substitutional S on Al sites at the IrAl(110)/TaN(0001) interface (WC-type TaN, Ta-terminated), A = 1.14 nm² per solute, coincidence lattice of 9:16 surface meshes, azimuthal rotation 5.9°, TaN strained by -0.4% and -4.2% by r2SCAN (remark: not checked against measurements; an idealized interface, with no sites tried inside the TaN; the host has moments that may be an artifact; the conductor would break within itself first) -> E_seg^FS, substitutional solute from bulk IrAl to the IrAl fracture surface (negative = bound) -3.70 eV
Ir substituting for Al at the metastable form of the coincidence interface of IrAl(110) with O-terminated α-quartz SiO2(0001), 1.27 nm² per antisite atom, 10:6 surface unit cells, rotation angle 0°, misfit strains of 1.4% and -0.6% taken up by SiO2 by r2SCAN (remark: not checked against measurements; an idealized interface, with no sites tried inside the SiO2; the partner has distorted; the clean interface may be only metastable; the host has moments that may be an artifact; the conductor would break within itself first; the fracture surfaces are metastable; the bare oxygen-rich face may have a lower form) -> free-surface segregation energy in IrAl, antisite on the IrAl fracture surface, referenced to a bulk substitutional site (negative if bound) -2.00 eV